Simulation summary

## orthorhombic Pd3Te2(010)/tetragonal In(101) stack
r2SCAN+rVV10 results
work of separation: 1.71 J/m²
shortest distance across: 2.60 Å
contact potential: 0.799 eV

## cubic YAg(100)/orthorhombic Si2CN4(100) stack
r2SCAN+rVV10 results
remark: this method failed a lab check: work of separation
work of separation: 2.20 J/m²

## hexagonal TiB2(10-11)/cubic TaC(100) stack, lattice match 2
r2SCAN+rVV10 results
work of separation: 2.47 J/m²
shortest distance across: 1.61 Å
contact potential: 1.03 eV

## cubic Ag(111)/rhombohedral YOF(0001) stack
r2SCAN+rVV10 results
remark: this method failed a lab check: work of separation
work of separation: 0.446 J/m²

## cubic KTaO3(100)/tetragonal SrZnF4(001) stack
r2SCAN+rVV10 results
work of separation: 0.692 J/m²
shortest distance across: 2.52 Å
interface dipole: -1.61 eV

## orthorhombic CaSnO3(001)/cubic GaAs(110) stack
r2SCAN+rVV10 results
work of separation: 1.36 J/m²
shortest distance across: 1.96 Å
interface dipole: -1.27 eV

## TiAl(101) bonded to Ta2C(01−11) (anti-CdI2 type)
r2SCAN+rVV10 results
work of separation: 3.96 J/m²
work of adhesion (at most twice the metal's surface energy): 3.96 J/m²
contact angle: 21.3 degrees
spacing: 2.21 Å

## monoclinic PbTi3O7(001)/cubic BeS(111)A stack, lattice match 2
r2SCAN+rVV10 results
work of separation: 0.950 J/m²
shortest distance across: 1.56 Å
interface dipole: -0.906 eV